DFT results

Formula, Symmetry, Case, Method, Result
Sc3Zr2N4, R-3m, "(10-11) surface, 5.5 Å film", r2SCAN+SOC, WF 3.5 eV
La3YPtCu3, Pmm2, -, DFT (r2SCAN), DOS near EF (about ±0.4 eV) 0.820 states/eV per atom; polycrystalline shear modulus in the Voigt-Reuss-Hill approximation 13.16 GPa; E_VRH 36.74 GPa; energy relative to the composition-weighted average of Y4PtCu3 and La4PtCu3 in their Pmm2 forms 7.788 meV atom⁻¹; VRH Poisson's ratio 0.396; polycrystalline longitudinal sound velocity 3.168 km s⁻¹